DFT results

InAlO3 [R3c], (11-20)-oriented surface, d_slab = 7.8 Å by r2SCAN → ionization potential (IP) 6.79 eV
In4Ga2Se3S3, sheet by RPBE → ΔE_mix vs. isostructural 2D In2SeS and 2D Ga2SeS 15.80 meV/atom